[DFT (r2SCAN)] cubic LuPdSn (space group F-43m), neutral tin vacancy (VSn), tin chemical potential at its upper limit: formation energy = 2.53 eV
[DFT (r2SCAN)] tetragonal Rb2SnTe5 (space group I4/mcm): electronic permittivity by r2SCAN = 11.83
[DFT (r2SCAN)] tetragonal O5SnTh2 (space group P4/nmm): shear modulus = 56 GPa, Young's modulus = 137 GPa
[DFT (r2SCAN)] hexagonal PbPd2Sm (space group P6_3/mmc), (21-30) surface plane: surface energy = 1.11 J/m²
[DFT (r2SCAN)] monoclinic Co3Ge5ReTe3 (space group Pc), (10-1) surface plane, non-spin-polarized (remark: may be polar): surface energy = 0.92 J/m²
[hybrid DFT (HSE06)] Ba2SrIn2O6 (space group I4/mmm): theoretical band gap = 2.25 eV
[DFT (r2SCAN)] cubic Pd3RhSi2 (space group Pn-3m): bulk modulus = 192 GPa
[hybrid DFT (HSE06)] NaAlP2 (space group P212121): theoretical least direct gap = 2.19 eV, density = 2.05 g/cm³, energy above competing phases = 61 meV/atom
[hybrid DFT (HSE06)] BeSnN2 (space group P3m1): theoretical least direct gap = 4.16 eV, theoretical band gap with spin-orbit coupling = 3.66 eV
[r2SCAN+rVV10] tetragonal BrCdCl2Rb (space group P4/mbm): magnetic moment = 0.00 μB per atom
[the study of doping limits (r2SCAN, against HSE06's band edges)] KNaSnS3 (space group Pnma): p-type doping limit above the valence-band top = 0.95 eV, n-type doping limit below the conduction-band bottom = -0.37 eV, higher doping limit = 0.95 eV
[r2SCAN+rVV10] orthorhombic C4CaHg (space group Fmmm): magnetic moment = 0.00 μB per atom
[DFT (r2SCAN)] Li7AgCo8C32O32 (space group Cm), (111) surface, no spin: surface energy = 0.15 J/m²
[DFT (r2SCAN)] trigonal AsHf2N2 (space group P-3m1): density = 10.06 g/cm³, cohesive energy = 6.56 eV/atom, states at Fermi level = 0.25 per eV per atom
[a learned potential, on a structure that the potential relaxed and DFT didn't] hexagonal Pt3Y3Zr2 (space group P6_3/mcm): volume by a learned potential, on a structure that it relaxed and DFT didn't = 21.50 Å³ per atom, formation energy by a learned potential, on a structure that it relaxed and DFT didn't = -0.969 eV per atom, energy above rivals by a learned potential, on a structure that it relaxed and DFT didn't = 25 meV per atom
[DFT (r2SCAN)] orthorhombic CuMg2 (space group Fddd), (012) surface plane: work function = 3.77 eV
[DFT (r2SCAN)] orthorhombic MoPt3 (space group Pmmn), elements: metals: energy of the cheapest swap of two unlike atoms = 0.93 eV
[DFT (r2SCAN)] tetragonal NiSiZn (space group P4/nmm): magnetic moment = 0.00 μB per atom
[r2SCAN+rVV10] hexagonal Ba3Bi2N2Sr3 (space group P6_3/mmc), (21-30) surface plane (remark: may be polar): surface energy = 0.80 J/m²
[DFT (r2SCAN)] Mg2Pt5Ge (space group Pbam): volume = 15.0 Å³ per atom
[hybrid DFT (HSE06)] cubic Ag3NbS2Se2 (space group F-43m): theoretical least direct gap = 2.49 eV, theoretical band gap with spin-orbit coupling = 2.36 eV, density = 4.45 g/cm³, energy above competing phases = 0 meV/atom
[DFT (r2SCAN)] KNaLa14Ge7Te8 (space group R3m): formation energy = -1.44 eV per atom
[r2SCAN+rVV10] monoclinic GeO6Si2 (space group C2/c), (11-1) surface plane: ionization energy = 8.55 eV
[hybrid DFT (HSE06)] orthorhombic In2O6W (space group P2_12_12_1): theoretical least direct gap = 4.21 eV, theoretical band gap with spin-orbit coupling = 4.18 eV